We ran ωB97M-V//r2SCAN+rVV10 on the reaction Hf(tfac)4* + 4 H* (on O) → Hf vacancy holding 4 H + Hf(tfac)4(g) (tfac = trifluoroacetylacetonate) at a top Hf atom (originally bonded to 6 O) on HfO2(-111) (monoclinic phase, bare surface) (A = 1.31 nm² per surface cell) (remark: not checked against measurements; a state may be metastable; crowded by its periodic images) and found that its desorption energy of the etch product is 4.96 eV.
We ran LAK on r2SCAN geometries on an O atom (bonded to 4 In; 3.92 Å from the defect) at interstitial H (charge -1; as H on metal; nearest metals In at 1.8 Å, In at 2.0 Å, In at 2.2 Å, In at 3.0 Å and In at 3.4 Å) in amorphous In2O3 (remark: such values missed their lab check; a learned potential made the glass; usually not the lowest form at this charge; includes a lasting rearrangement of the glass) and found that its quadrupole coupling C_Q of ¹⁷O is -2.61 MHz.
We ran ωB97M-V//ωB97X-D3(BJ) on the gas-phase dissociative ionization e⁻ + SiCl3(dmae) → SiCl3⁺ + dmae + 2 e⁻ (dmae: 2-dimethylaminoethoxo) (remark: not checked against measurements) and found that its thermochemical threshold energy at 0 K is 12.88 eV.
We ran rev-vdW-DF2//r2SCAN+rVV10 on the reaction Hf(NMe2)4 → C8H23HfN4* + H* (by C-H scission; Hf(NMe2)4 = tetrakis(dimethylamido)hafnium) on bare Mo(110) (1.12 nm² cell) (remark: not checked against measurements) and found that its reaction energy (from the separated reactants to the adsorbed products) is -3.91 eV.
We ran ωB97M(2)//PBE0-D3(BJ) on the gas-phase reaction ZrCp2(OEt)2 → ZrCp2(OEt) + OEt (remark: not checked against measurements) and found that its bond dissociation enthalpy at 298 K is 399.8 kJ/mol.
We ran one-shot HSE06 on r2SCAN+rVV10 orbitals and geometries on a slab model of the cubic ZrO2 (110) surface (Fm-3m, free-standing, 12 cation layers) (both faces clean, not allowed to lower its symmetry) (remark: not checked against measurements; keeps its phase only while its symmetry is held; the k-mesh can miss a band edge) and found that its electron affinity (from the bulk band edge, mean of both faces) is 1.25 eV.
When wurtzite ZnO doped with 4.17% Cd on the cation sites (cell and ions relaxed to zero stress, one Zn46Cd2O48 SQS cell, single ferroelectric domain) is calculated with DFT-LDA (remark: not checked against measurements), the piezoelectric constant e33 is 1.33 C/m², the piezoelectric constant e31 is -0.69 C/m², the piezoelectric constant e15 is -0.54 C/m² and the piezoelectric constant e31,f of a clamped film is -1.40 C/m².
When the gas-phase reaction Rh(hfac)(C2H4)2 + NH3 → Rh(NH2)(C2H4)2 + Hhfac (hfac: hexafluoroacetylacetonato) is calculated with PBE0-D3(BJ) (remark: not checked against measurements), the reaction enthalpy at 298 K is 180.3 kJ/mol and the reaction entropy at 298 K and 1 bar is 57 J/(mol K).
We ran r2SCAN+rVV10 with HSE06 band edges on the point defect Mo_As in monoclinic As2Se3 in C2/m, #12 (Wyckoff position 4i, 6-fold coordinated by Se at 2.68 Å on average, chemical potentials chosen to minimize the formation energy, μ_Mo = -1.85 eV and μ_As = 0 eV referenced to the elements) (remark: not checked against measurements) and found that its formation energy with Fermi level at valence band top (charge +1) is 0.66 eV, its formation energy with Fermi level at valence band top (charge 0) is 1.05 eV, its formation energy with Fermi level at valence band top (charge -1) is 2.18 eV, its formation energy with Fermi level at valence band top (charge -2) is 3.24 eV, its formation energy with Fermi level at valence band top (charge -4) is 5.04 eV and its formation energy with Fermi level in mid gap is 1.05 eV.
We ran CCSD(T)//ωB97X-D3(BJ) on the gas-phase dissociation TaF(OH) → TaF + OH (remark: not checked against measurements; a ground state's spin is unsure; spin-contaminated) and found that its bond dissociation energy at 0 K is 5.39 eV.
When BuSH adsorbed on TiN(111), with a full layer of NH in the places of the next N (1.08 intact molecules per nm²) is calculated with rev-vdW-DF2 (remark: not checked against measurements; an idealized termination), the adsorption energy (negative if bound) is -0.53 eV.
When a coherent epitaxial Ir film on Pd(110) is calculated with r2SCAN+rVV10, the biaxial misfit strain (positive if stretched) (against its own fcc (110)) is 1.5 %.